Computed values

## diarsenic triselenide (As$_{2}$Se$_{3}$) (P$\bar{3}$m1)
HSE06+D3(BJ) results
theoretical E$_{g}$^dir: 0.802 eV
lab value: As2Se3 (phase not stated): smallest direct gap = 2.2 eV (single crystal, optical absorption and photoconduction)

## Be$_{3}$HgTe$_{4}$ (P$\bar{4}$3m)
HSE06 results
theoretical E$_{g}$^dir: 1.704 eV
hole effective mass (harmonic mean over directions): 0.275 mₑ
modulus of rigidity (Hill average): 30.76 GPa
isotropic Young's modulus in the Voigt–Reuss–Hill (VRH) scheme: 77.82 GPa
elastic constant C$_{11}$: 85.65 GPa
elastic constant C$_{12}$: 39.96 GPa

## ilmenite-type ZnTiO3 (R-3), +3% biaxial strain in the (0001) plane, other dimensions held
HSE06 results
theoretical E$_{g}$^dir: 4.759 eV
ΔE vs. the undeformed cell: 26.99 meV per atom
mean in-plane stress (negative in compression): 13.78 GPa
lab value: unstrained ZnTiO3 (R-3): band gap = 3.06 eV

## Ti$_{2}$FePdSb$_{2}$ (I$\bar{4}$2d), at 2.5 GPa
M11-L results
theoretical E$_{g}$^dir: 0.947 eV

## KInP2S7 (C2), at 1 GPa
GW (G0W0@r²SCAN) results
theoretical E$_{g}$^dir: 3.740 eV

## Bi2YS4Cl (C2/m), at 0.5 GPa
r2SCAN results
theoretical E$_{g}$^dir: 2.318 eV

## AuAgS4 (P2/c), +1% biaxial strain in the (001) plane
B1WC results
theoretical E$_{g}$^dir: 1.849 eV

## AuIF$_{6}$ (Fm$\bar{3}$m)
LDA (VWN) results
theoretical E$_{g}$^dir: 1.484 eV

## Ta$_{3}$V$_{3}$N$_{10}$ (Amm2), +1% biaxial strain in the (001) plane
TM results
theoretical E$_{g}$^dir: 0.667 eV

## C$_{46}$H$_{54}$Si$_{2}$ (P$\bar{1}$), at 2 GPa
HSE06+D3(BJ) results
theoretical E$_{g}$^dir: 1.845 eV
hole effective mass (harmonic mean over directions): 1.906 mₑ

## cinnabar (mercury(II) sulfide), at 2 GPa
r²SCAN+D3(BJ) results
remark: doubtful: two programs disagree under rev-vdW-DF2
theoretical E$_{g}$^dir: 1.474 eV
lab value: HgS (cinnabar (alpha), P3121) at ambient pressure: band gap = 2.1 eV (direct)

## AlGeTe$_{3}$ (P$\bar{3}$1m), on the lattice of InGeTe3
evGW0@r²SCAN results
theoretical E$_{g}$^dir: 1.805 eV

## ordered PbZnS$_{1.5}$Te$_{0.5}$ (Amm2)
HSE06 results
theoretical E$_{g}$^dir: 1.870 eV
hole effective mass (harmonic mean over directions): 0.560 mₑ

## ordered Mg$_{0.2}$Cd$_{0.4}$Hg$_{0.4}$Se (I$\bar{4}$m2), -0.8% biaxial strain in the (001) plane
r2SCAN results
theoretical E$_{g}$^dir: 0.480 eV

## NaGaCr$_{2}$O$_{8}$ (C2/m)
HSE06 results
theoretical E$_{g}$^dir: 3.761 eV

## ordered Ba$_{0.5}$Sr$_{0.5}$AuSF (P4mm)
rVV10 results
theoretical E$_{g}$^dir: 0.354 eV